hydroxylated α-quartz SiO2(0001) (9.7 geminal silanols/nm²), etch step (*O)2SiF2 + CH3F(g) → (*O)SiF3 + *OCH3 (CH3F breaking the Si-O back bond), 1.44 nm² cell / rev-vdW-DF2//r2SCAN+rVV10 (remark: not checked against measurements) / adsorption energy before reaction (negative if bound) -0.41 eV / reaction energy (from the separated reactants to the product) 1.56 eV / reaction energy (from the separated reactants to the product, at the best site found) 0.64 eV
Si(001)-2x1:H, reaction Si2H6(g) + H* → Si2H5* + H2(g) (exchange with a surface group; the molecule's Si atom gives one of its own H atoms to the leaving group, and takes the surface's) at a surface Si atom, 2.36 nm² cell / ωB97M-V//r2SCAN+rVV10 with a CCSD(T) cluster correction (remark: not checked against measurements) / adsorption energy before reaction (negative if bound) -0.47 eV / reaction energy (from the separated reactants to the separated products) -0.34 eV / reaction energy (from the separated reactants to the adsorbed products, before desorption) -0.42 eV / desorption energy of the gaseous product 0.08 eV